DFT results

crystal; space group; case; theory; remark; result
cubic hafnium monocarbide; Fm-3m; vacancy-assisted Rh migration, substituting for Hf, as a complex with a vacant Hf site; PBEsol on r²SCAN geometries; not checked against measurements; solute–vacancy binding energy (positive = attractive) 1.42 eV
w-aluminum nitride; -; complex of an O atom occupying a N lattice site and a Ca atom occupying an Al lattice site, charge +1, spin 1/2, about C1 symmetry, nucleus: N with 4 Al at 1.85 to 1.91 Å, 2.81 Å from the atom with the most spin; HSE06; -; "smallest-magnitude principal value of the ¹⁴N hyperfine tensor 0.19 MHz; principal component of A(¹⁴N) with the second-largest magnitude 0.20 MHz; largest-magnitude principal value of the ¹⁴N hyperfine tensor 9.75 MHz; core contribution to A_iso(¹⁴N) -3.03 MHz"
the reaction Ir(C2H4)2(acac)* + O* → Ir(C2H4)2* + CH3C(O)2CHC(CH3)O* on Ir(211) precovered with 7.7 O per nm²; -; 1.82 nm² cell, acac: acetylacetonate; harmonic transition-state theory on RPBE//rev-vdW-DF2; "the barrier may be too high, as the path starts above the reactants' lowest state; the path may rise further; only an estimate, as no saddle converged; may be too fast, as any rise to the separated fragments isn't counted"; "log10 of the forward rate constant in site⁻¹ s⁻¹ at 200 °C and unit coverages -29.4; log10 of the forward rate constant in site⁻¹ s⁻¹ at 300 °C and unit coverages -22.3; log10 of the forward rate constant in site⁻¹ s⁻¹ at 400 °C and unit coverages -17.3"
interstitial O near the interface of HfO2/SiO2 on Si(001); -; 1.6 Å into the amorphous HfO2 from interface 2, the first interface of SiO2 with HfO2, bonded to 4 Hf at charge -2; r²SCAN; "one site in one model; shallow levels aren't counted"; equilibrium charge state for any Fermi level position in the Si gap -2 e